DFT results

Compound & Symmetry & System & Functional & Cell volume per atom [Å³ per atom] \\
\hline
Sn2Ag3Au3 & Pmm2, no. 25 & +1.6% strain applied along the [010] axis & DFT (PBEsol) & 19 \\